DFT results

Tl3MnBr5 (thallium manganese bromide) (space group C2/c) / r2SCAN+rVV10 / D_calc: 6.60 g/cm³ / formation energy ΔEcp relative to the most competing phases: 41 meV atom⁻¹ / cohesive energy (E_coh): 3.01 eV atom⁻¹
Sr2CoO3F (space group C2221) / r2SCAN / D_calc: 5.20 g/cm³ / formation energy ΔEcp relative to the most competing phases: 19 meV atom⁻¹ / cohesive energy (E_coh): 5.22 eV atom⁻¹
Cu2ThO4 (copper thorium oxide) (space group I4_1/a) / r2SCAN / D_calc: 8.44 g/cm³ / formation energy ΔEcp relative to the most competing phases: 80 meV atom⁻¹ / cohesive energy (E_coh): 5.74 eV atom⁻¹
Rb2ZnF4 (space group Pnma) / r2SCAN+rVV10 / D_calc: 4.06 g/cm³ / formation energy ΔEcp relative to the most competing phases: 83 meV atom⁻¹ / cohesive energy (E_coh): 3.80 eV atom⁻¹
PbNiPdF6 (lead nickel palladium fluoride) (space group P2_1) / r2SCAN+U / D_calc: 6.02 g/cm³
C15 V2Ta / r2SCAN / D_calc: 10.50 g/cm³ / cohesive energy (E_coh): 5.89 eV atom⁻¹ / density of states at the Fermi energy: 1.716 per eV per atom
zircon-type hafnium orthosilicate / r2SCAN / D_calc: 6.97 g/cm³ / formation energy ΔEcp relative to the most competing phases: -41 meV atom⁻¹ [experiment: density = 7 g/cm³ (hafnon, zircon type)]
Co2RhPt2 (space group P41212) / r2SCAN / D_calc: 15.07 g/cm³ / cohesive energy (E_coh): 5.34 eV atom⁻¹ / density of states at the Fermi energy: 0.714 per eV per atom
Eu2SiO4 (europium orthosilicate) (space group P-3m1) / r2SCAN / D_calc: 6.42 g/cm³ / cohesive energy (E_coh): 6.04 eV atom⁻¹ / density of states at the Fermi energy: 0.08 per eV per atom [experiment: Eu2SiO4 (monoclinic, P21/c): density = 6.67 g/cm³ (single crystal, 293 K)]
AlBr2Cl (space group P2_1/c) / r2SCAN+D4 / D_calc: 2.88 g/cm³ / formation energy ΔEcp relative to the most competing phases: 31 meV atom⁻¹
black dioptase (CuSiO3) (space group R-3) / r2SCAN / D_calc: 2.98 g/cm³ / cohesive energy (E_coh): 5.49 eV atom⁻¹
PbFCl-type lanthanum oxychloride / r2SCAN+rVV10 / D_calc: 5.45 g/cm³ / formation energy ΔEcp relative to the most competing phases: -224 meV atom⁻¹ / cohesive energy (E_coh): 6.38 eV atom⁻¹ [experiment: density = 5.41 g/cm³ (PbFCl type, X-ray density from lattice constants, X-ray diffraction)]